First-principles data

[GFN1-xTB (tight binding)] BC8 silicon, -1.5% [001] uniaxial strain: elastic strain energy = 1.657 meV atom⁻¹, stress along the uniaxial loading direction (positive for tension) = -1.778 GPa
[DFT-r2SCAN] In₄GaP₃As₂ in R3m, uniaxially strained by +3% along [112̄0], zero transverse strain: elastic strain energy = 7.937 meV atom⁻¹, stress along the uniaxial loading direction (positive for tension) = 3.207 GPa
[DFT-PBEsol] wurtzite aluminum arsenide in P6₃mc, uniaxially strained by -3.6% along [0001], zero transverse strain: elastic strain energy = 14.27 meV atom⁻¹, stress along the uniaxial loading direction (positive for tension) = -5.599 GPa
[PET-MAD-S 1.6+D3(BJ) (machine-learned potential)] 2H-tungsten disulfide in P6₃/mmc, sheared by +6.75% between the [0001] and [11̄00] axes: elastic strain energy = -2.955 meV atom⁻¹, shearing stress = 0.474 GPa